r²SCAN+rVV10 predicts that interstitial N in 1T-HfS2 in P-3m1 (remark: the spin is unsure; a lower state may be missing) has a number of unpaired electrons (q = +1) of 0.0, a number of unpaired electrons (q = 0) of 1, a number of unpaired electrons (q = -1) of 0.0 and an on-site magnetic moment of N in the 0 charge state, integrated over the PAW sphere of 0.14 Bohr magnetons.
DD-PBE0 predicts that interstitial H in amorphous In-Sn-Zn oxide (In:Sn:Zn = 1:1:1) (Fermi level at the conduction band minimum, against ½H2) (remark: a learned potential made the glass; not checked against measurements) has a standard deviation over samples of the formation energy at the most stable site, charge +1 of 0.15 eV and an inter-sample SD of ΔE_f at the energetically preferred site in the -1 charge state (only the hydride included in the -1 state) of 0.25 eV.
HISS predicts that a C–N defect pair (C_i–N_i) in Si (spin-polarized, total moment 1 μB at charge state 0 and 0 μB at charge state -1) (remark: this method missed its lab check) has a (0/1−) acceptor level above the valence band of 1.11 eV and a (0/1−) acceptor level below the conduction band of 0.31 eV.
HSE06 hybrid DFT predicts that Ca on Al's site next to interstitial H in wurtzite AlN in P63mc (in its lowest form at each charge) (remark: the pair may not be bound; not checked against measurements) has a lowest principal value of the force dipole tensor at defect charge q = -2, Fermi level at the top of the valence band (positive when it dilates the crystal) of 8.1 eV, a second-largest principal value of the elastic dipole tensor P_ij at q = -2 with the Fermi level at the valence band edge (positive sign for expansion) of 29.5 eV and an elastic dipole tensor, max. principal value (q = -2, E_F at VBM, > 0 for expansion) of 31.0 eV.
rev-vdW-DF2 predicts that CCHCHC* dissociation to 2 CHC* on the Al/Ru termination of RuAl(110) (remark: not checked against measurements) has a ΔE_rxn (species adsorbed separately) of 0.33 eV.
RPBE on r²SCAN geometries gives Mn on Ti's site in TiSi in Pnma (remark: not checked against measurements) a heat of solution of manganese (references: bulk Mn and bulk Ti) of 1.61 eV.
RPBE on r²SCAN geometries gives a substitutional Ti impurity at the Ta site in Ta2C in P-3m1 (remark: not checked against measurements) a heat of solution of titanium (references: bulk Ti and bulk Ta) of -0.12 eV.
GGA-PBEsol predicts that Sn_4/SiO2(101) (α-cristobalite, 2.4 OSiMe3 nm⁻², 2.4 OH nm⁻²) (adsorbed without reacting with the surface) (remark: the same calculation in r2SCAN+rVV10 missed its lab check; may include a change of the surface itself) has a ΔE(upright or heaped − flat-lying) of 0.08 eV.